First-principles data

## Si2N2O [Cmc21], B on Si's site next to a vacancy of N, charge 0, atom: B with 1 O at 1.38 Å and 2 N at 1.46 to 1.49 Å, part of the defect
PBEsol ΔSCF on r²SCAN geometries results
remark: such values missed their lab check, which had only other elements
core-level B 1s binding-energy shift (relative to B on Si's site at charge -1): 0.94 eV

## BN [F-43m], interstitial B, charge +3, atom: B with 4 N at 1.52 Å and 6 B at 1.96 Å, part of the defect
HSE06 ΔSCF on r²SCAN geometries results
remark: such values missed their lab check, which had only other elements
core-level B 1s binding-energy shift (relative to the perfect crystal): 5.50 eV

## diamond cubic Si [Fd-3m], B on Si's site next to interstitial Ni, charge -1, atom: B with 1 Ni at 2.02 Å and 4 Si at 2.03 to 2.14 Å, part of the defect
r²SCAN ΔSCF results
remark: such values missed their lab check, which had only other elements; one k-point can split like atoms by about 0.3 eV
core-level B 1s binding-energy shift (relative to B on Si's site at charge -1): 0.26 eV
initial-state part of the B 1s shift (relative to B on Si's site at charge -1): 0.29 eV
final-state (screening) part of the B 1s shift (relative to B on Si's site at charge -1): -0.03 eV

## β-Si3N4, (O(i)–B(Si)) defect complex, charge -1, atom: B with 4 N at 1.57 to 1.65 Å, part of the defect
HSE06 ΔSCF on r²SCAN geometries results
remark: such values missed their lab check, which had only other elements
core-level B 1s binding-energy shift (relative to B on Si's site at charge -1): 0.04 eV